Calculated properties

| formula | space group | theory | result |
|---|---|---|---|
| HfNi6Si4 | P-6m2 | r2SCAN | ε$_{2}$ at 0.5 eV excluding the intraband (Drude) term 47; ε$_{2}$ at 0.75 eV excluding the intraband (Drude) term 39; ε$_{2}$ at 1 eV excluding the intraband (Drude) term 24; ε$_{2}$ at 1.25 eV excluding the intraband (Drude) term 23; ε$_{2}$ at 1.5 eV excluding the intraband (Drude) term 22; ε$_{2}$ at 2 eV excluding the intraband (Drude) term 18 |
| YFe4Al | F-43m | r2SCAN | ε$_{2}$ at 3 eV excluding the intraband (Drude) term 12; ε$_{2}$ at 5 eV excluding the intraband (Drude) term 9.2 |
| PtTa$_{2}$Se$_{4}$S$_{2}$ | C2/m | r²SCAN+rVV10 | ε$_{2}$ at 0.5 eV excluding the intraband (Drude) term 3.9; ε$_{2}$ at 0.75 eV excluding the intraband (Drude) term 5.1; ε$_{2}$ at 1 eV excluding the intraband (Drude) term 3.3; ε$_{2}$ at 1.25 eV excluding the intraband (Drude) term 3.2; ε$_{2}$ at 1.5 eV excluding the intraband (Drude) term 3.7; ε$_{2}$ at 2 eV excluding the intraband (Drude) term 6.5 |
| AlY$_{4}$S$_{3}$ | Cmmm | r2SCAN | ε$_{2}$ at 0.5 eV excluding the intraband (Drude) term 28; ε$_{2}$ at 0.75 eV excluding the intraband (Drude) term 22; ε$_{2}$ at 1 eV excluding the intraband (Drude) term 20; ε$_{2}$ at 1.25 eV excluding the intraband (Drude) term 17; ε$_{2}$ at 1.5 eV excluding the intraband (Drude) term 13; ε$_{2}$ at 2 eV excluding the intraband (Drude) term 10 |
| Zn$_{15}$Mg$_{2}$Ba$_{2}$ | R-3m | r2SCAN | ε$_{2}$ at 3 eV excluding the intraband (Drude) term 9.6; ε$_{2}$ at 5 eV excluding the intraband (Drude) term 3.4 |
| ZrZn5 | Cmmm | r2SCAN | ε$_{2}$ at 3 eV excluding the intraband (Drude) term 16; ε$_{2}$ at 5 eV excluding the intraband (Drude) term 9.2 |
| Bi$_{2}$CoZr$_{4}$ | I4/mcm | r2SCAN | ε$_{2}$ at 3 eV excluding the intraband (Drude) term 14; ε$_{2}$ at 5 eV excluding the intraband (Drude) term 12 |
| Hf$_{4}$C$_{2}$AsTe | P-6m2 | r2SCAN | ε$_{2}$ at 0.5 eV excluding the intraband (Drude) term 40; ε$_{2}$ at 0.75 eV excluding the intraband (Drude) term 19; ε$_{2}$ at 1 eV excluding the intraband (Drude) term 23; ε$_{2}$ at 1.25 eV excluding the intraband (Drude) term 24; ε$_{2}$ at 1.5 eV excluding the intraband (Drude) term 23; ε$_{2}$ at 2 eV excluding the intraband (Drude) term 16 |